Calculated properties

Calculations on silver gold tin antimonide (Ag$_{2}$Au$_{2}$SnSb) (space group #99) with PET-MAD-S 1.6 (machine-learned potential) (remark: doubtful: the cell and its end members may not have kept one structure) yield an energy of mixing from Ag4SnSb and Au4SnSb in the P4mm structure of -65.43 meV/atom.